PtMgK4S4 in Pccm by HSE06 → magnetic moment 0.00 μB per atom
Ta2Hf4C5 (01-18) in R-3m by r²SCAN+D4 → surface energy 2.58 J/m²
Cd2MgCs2Te4 in Pnma by r²SCAN+rVV10 → shear modulus 9 GPa, Young's modulus 22 GPa
PbSrBa2Te4 in Pmma by HSE06 → computed least direct gap 2.21 eV
In4HgP5 in I-4 by Meep, on r²SCAN+rVV10 → contrast of the mask's dense lines 92.5 %, mask's difference in best focus between two pitches 9.4 nm
WBeN2 (10-11) in P63mc by r²SCAN+rVV10 (remark: may be polar) → surface energy 3.04 J/m²
Cu3YTe3 in R-3 by r²SCAN → shear modulus 15 GPa, Young's modulus 42 GPa
NS2AsF6 (0 1 0) in C2/m by r²SCAN+rVV10 → surface energy 0.19 J/m²
A15 W3Si in Pm-3n by r²SCAN, from the Fermi surface → mean plasma frequency 6.02 eV
OsBa2O6 in P-3m1, temperature: 300, grain: 50 by Boltzmann equation in PET-MAD, on a structure that the potential relaxed and DFT didn't → mean lattice thermal conductivity in grains of 50 nm at 300 K by the Boltzmann equation in a learned potential 2.81 W/(m K)
La8CN6 in Fm-3m by a learned potential, quasi-harmonic to first order, on a structure that the potential relaxed and DFT didn't → mean linear thermal expansion at 300 K by a learned potential 11.5 10⁻⁶/K, mean linear thermal expansion from 300 to 1000 K by a learned potential 12.0 10⁻⁶/K, mean Grüneisen parameter at 300 K by a learned potential 1.86, thermal pressure coefficient at 300 K by a learned potential 3.54 MPa/K, thermal expansion along a at 300 K by a learned potential 11.5 10⁻⁶/K, thermal expansion along b at 300 K by a learned potential 11.5 10⁻⁶/K
LiNiCrP2O8 in Pc by r²SCAN+U → bulk modulus 100 GPa
CaAs2O6 in P63/mcm, temperature: 300 by Boltzmann equation in r²SCAN → mean lattice thermal conductivity at 300 K by the Boltzmann equation in r2SCAN 18.80 W/(m K), lattice thermal conductivity in r2SCAN at 300 K in the worst direction 8.30 W/(m K), ratio of the best direction's lattice thermal conductivity to the worst's at 300 K by the Boltzmann equation in r2SCAN 2.88, mean width of the phonons, as a share of their frequency, at 300 K by the Boltzmann equation in r2SCAN 0.83 %, share of the lattice thermal conductivity that is tunnelling between modes at 300 K by the Boltzmann equation in r2SCAN 2.50 %
SF7B in F23 by optB86b-vdW → computed band gap 4.79 eV
NbBiCa2O6 (0 1 1) in P21/c by r²SCAN (remark: may be polar) → surface energy 0.96 J/m²
VAl2BaO6 in Cmc21 by r²SCAN+U → shear modulus 53 GPa, Young's modulus 137 GPa
Ag8Ba in I4/m by r²SCAN → density 7.92 g/cm³, cohesive energy 2.80 eV/atom, states at Fermi level 0.335 per eV per atom
Pb4AsSe3 in Pm-3m by r²SCAN+rVV10 → density 8.41 g/cm³, energy above competing phases 56 meV/atom, cohesive energy 3.40 eV/atom, states at Fermi level 0.44 per eV per atom
ZnLi6O4 in P42/nmc by HSE06 → computed band gap 5.50 eV
Ni4Co25 in I-43m by r²SCAN → ratio of the second-greatest to the greatest of the three principal plasma energies 1, share of sunlight that a flat surface absorbs 33 %, transmittance of daylight through a film 200 nm thick 0.00 %, plasmonic quality −ε1/ε2 at 555 nm 0.06, reflectance at 555 nm 56 %, contrast of the reflectance between polarisations at 555 nm 0 points
Li5C18As in P-6m2 by r²SCAN → formation energy -0.12 eV per atom
Ir4Si5 in P21/m by anisotropic Eliashberg theory in r²SCAN → superconducting temperature by anisotropic Eliashberg theory in r2SCAN 0.0 K
InCs2Sb2 in Pnma, temperature: 300 by r²SCAN+rVV10 → lattice thermal conductivity in its best direction at 300 K by the Boltzmann equation in r2SCAN 0.31 W/(m K), mean lattice thermal conductivity with one isotope of each element at 300 K by the Boltzmann equation in r2SCAN 0.29 W/(m K), share of the heat-carrying phonons' scattering that is by four-phonon collisions at 300 K by the Boltzmann equation in r2SCAN 13.4 %, free path beyond which half of the heat is carried at 300 K by the Boltzmann equation in r2SCAN 11.9 nm, lattice thermal conductivity along a at 300 K by the Boltzmann equation in r2SCAN 0.30 W/(m K), lattice thermal conductivity along b at 300 K by the Boltzmann equation in r2SCAN 0.31 W/(m K)
Ba8Fe7GaSi4O28 in P1 by r²SCAN+U → volume 15.5 Å³ per atom